{"formula": "PbSe (lead monoselenide)", "sg": "#63", "xc": "DFT (r2SCAN)", "high-frequency dielectric constant": 15.18, "lab value": "PbSe (cubic, Fm-3m): electronic permittivity 24"}